crystal; symmetry; system; experiment; method; remark; result
Zr6AlSiC4; P-6m2; -; -; PET-MAD-S 1.6 (machine-learned potential); -; elastic constant C44 109.5 GPa
CaCd₂As₂; P3̄m1, no. 164; on the lattice of CaCd2P2; -; PET-MAD-S 1.6 (machine-learned potential); -; "shear modulus (Hill average) 34.09 GPa; Young's modulus (Hill average) 88.00 GPa; elastic constant C11 125.5 GPa; elastic constant C12 54.12 GPa; elastic constant C13 42.98 GPa; elastic constant C33 104.8 GPa"
RuAu₄; R3̄m, no. 166; -0.75% biaxial strain in the (0001) plane; -; r2SCAN; -; net magnetic moment 0.31 μB per atom
PtPd₂NiGe₄; Pm, no. 6; -1.5% biaxial strain in the (001) plane; -; PBE; -; volume 15.8 Å³ per atom
hcp Li; P63/mmc; +2% uniaxial strain along [11-20]; -; MEAM (force field); without LO-TO splitting; highest zone-center phonon frequency 251 cm⁻¹
B2 MgRh; -; -; -; PBEsol; without LO-TO splitting; highest zone-center phonon frequency 287 cm⁻¹
MoSTe; -; nanosheet, -1% biaxial strain in its plane; -; r2SCAN; doubtful; ionization potential 4.57 eV
Rb3TaNb2O9; Cm; on the lattice of K3TaNb2O9; -; PBEsol; doubtful; hole mass (harmonic mean over directions) 1.855 m_e
wurtzite magnesium oxide; P6₃mc, no. 186; -; -; LDA; doubtful: it includes the strain energy of another functional's geometry; energy relative to the rocksalt structure 138.6 meV/atom
ordered TaAs₀.₅P₀.₅; Imm2, no. 44; +0.8% biaxial strain in the (100) plane; -; PBEsol; -; "energy relative to the unstrained cell 2.044 meV/atom; mean in-plane stress, positive in tension 2.573 GPa"
Fe3Co2Ni7; Pmmm; -1% biaxial strain in the (001) plane; -; PBE; -; volume 11.0 Å³ per atom
ordered In₀.₅Ga₀.₅As; P3m1, no. 156; -0.75% biaxial strain in the (11-20) plane; unstrained In0.5Ga0.5As (alloy, F-43m): band gap 0.75 eV; mBJ; -; computed band gap 0.59 eV